gas-phase ion-pair formation e⁻ + MgMe(OH) → MgMe⁺ + OH⁻ + e⁻ by ωB97M-V//ωB97X-D3(BJ) (remark: not checked against measurements) => reaction threshold energy from thermochemistry at 0 K 9.60 eV
gas-phase dissociative ionization e⁻ + Hf(NMe2)2(OMe) → Hf(NMe2)2 + OCH3⁺ (rearranged) + 2 e⁻ by PBE0-D3(BJ)//ωB97X-D3(BJ) (remark: not checked against measurements) => reaction threshold energy from thermochemistry at 0 K 12.27 eV
NH2⁻ formation from TaF3(NH2) by gas-phase DEA with loss of neutral TaF3 by CCSD(T)//ωB97X-D3(BJ) (remark: not checked against measurements) => reaction threshold energy from thermochemistry at 0 K 2.88 eV
the gas-phase dissociative electron attachment e⁻ + TaI2 → TaI⁻ + I by PBE0-D3(BJ)//ωB97X-D3(BJ) (remark: not checked against measurements; includes a large, rough spin-orbit shift; a ground state's spin is unsure) => reaction threshold energy from thermochemistry at 0 K 2.36 eV
electron-impact ion-pair formation of Sb⁺ and S⁻ from gas-phase SbS by r²SCAN-D4//ωB97X-D3(BJ) (remark: not checked against measurements; an atom's spin-orbit lowering may be too small) => reaction threshold energy from thermochemistry at 0 K 10.46 eV
gas-phase dissociative electron attachment e⁻ + ZnMe(GeH3) → Zn(GeH3) + CH3⁻ by CCSD(T)//ωB97X-D3(BJ) (remark: not checked against measurements) => reaction threshold energy from thermochemistry at 0 K 3.03 eV
dissociative electron capture by gaseous AsH(SiH3) to give As(SiH3) + H⁻ by CCSD(T)//ωB97X-D3(BJ) (remark: not checked against measurements) => reaction threshold energy from thermochemistry at 0 K 2.17 eV
reaction GeH2Br2(g) + e⁻ → GeH2Br⁻(g) + Br(g) by B2GP-PLYP-D3(BJ)//ωB97X-D3(BJ) (remark: not checked against measurements) => reaction threshold energy from thermochemistry at 0 K 1.10 eV
the gas-phase dissociative electron attachment e⁻ + AlF3(PMe3) → AlF2(PMe3)⁻ (as loosely held pieces) + F by PBE0-D3(BJ)//ωB97X-D3(BJ) (remark: not checked against measurements) => reaction threshold energy from thermochemistry at 0 K 5.80 eV
dissociative electron capture by gaseous IrO2Cl2 to give IrO2Cl + Cl⁻ by r²SCAN-D4//ωB97X-D3(BJ) (remark: not checked against measurements) => reaction threshold energy from thermochemistry at 0 K -1.87 eV
gas-phase ion-pair formation e⁻ + AlH(NMe2) → Al(NMe2)⁺ + H⁻ + e⁻ by ωB97M-V//ωB97X-D3(BJ) (remark: not checked against measurements; unsure, as CCSD(T) disagrees) => reaction threshold energy from thermochemistry at 0 K 8.56 eV
reaction CH2(SiCl3)2(g) + e⁻ → SiCl3CH2SiCl2⁻(g) + Cl(g), parent molecule: bis(trichlorosilyl)methane by PBE0-D3(BJ)//ωB97X-D3(BJ) (remark: not checked against measurements) => reaction threshold energy from thermochemistry at 0 K 2.06 eV
SI + I⁺ + 2e⁻ channel in the electron ionization of gas-phase SI2 by B2GP-PLYP-D3(BJ)//ωB97X-D3(BJ) (remark: not checked against measurements) => reaction threshold energy from thermochemistry at 0 K 11.82 eV
gas-phase dissociative ionization e⁻ + InCl(NMe2) → InCl + NMe2⁺ + 2 e⁻ by ωB97M-V//ωB97X-D3(BJ) (remark: not checked against measurements; a ground state's spin is unsure; the ion is taken intact, though it has a lower isomer) => reaction threshold energy from thermochemistry at 0 K 9.32 eV
gas-phase dissociative electron attachment e⁻ + InMe(NEtMe) → In(NEtMe)⁻ + CH3 by CCSD(T)//ωB97X-D3(BJ) (remark: not checked against measurements) => reaction threshold energy from thermochemistry at 0 K 0.62 eV
the gas-phase dissociative ionization e⁻ + NEt2 → CH3CH2NCH2⁺ + CH3 + 2 e⁻, parent molecule: diethylaminyl radical by ωB97M-V//ωB97X-D3(BJ) (remark: not checked against measurements) => reaction threshold energy from thermochemistry at 0 K 9.87 eV